Simulation summary

compound	theory	interlayer adhesion energy [meV/Å^2]	d_interlayer [Å]	interface dipole barrier [eV]
1L-SnSe2/1L-GaSe	r2SCAN+rVV10	12.3	3.60	0.0459
1L-PtSTe/1L-MoSSe	r2SCAN+rVV10	16.0	3.75	-0.0532